Crystal & Functional & Remark & ΔE_seg (reference: same defect in bulk CoSi₂, negative = segregation favored) [eV] \\
\hline
diffusion of the Si self-interstitial along the Σ9 (221)[1-10] symmetric tilt grain boundary in fluorite CoSi2 & DFT (PBEsol) & not checked against measurements; the defect's lowest form includes an antisite, and might come apart & -0.41 \\